Computed values

1. triclinic InGa$_{3}$As$_{4}$ (P1, no. 1), Cm-ordered, unlike-pair fraction 42%: SevenNet-0+D3(BJ) (machine-learned potential) average volume per atom 24.3 Å³ per atom